DFT results

HISS predicts that Ga<sub>5</sub>B<sub>3</sub>N<sub>7</sub>P (P3m1) has a density of states within about 0.4 eV of the Fermi energy of 0.047 states/eV per atom.
r2SCAN+rVV10 predicts that C<sub>4</sub>H<sub>4</sub>N<sub>6</sub>S<sub>2</sub> (C2/c) (external pressure of 2 GPa) has a CBM effective mass of 3.97 m0.
B1WC predicts that ordered MoS<sub>1.5</sub>Te<sub>0.25</sub>Se<sub>0.25</sub> (Pm) has a calculated bandgap of 1.12 eV.
rev-vdW-DF2 predicts that In<sub>2</sub>B<sub>3</sub>N<sub>4</sub>As (Imm2) (+3% (001) biaxial strain) has a volume per atom of 12.1 Å³ per atom.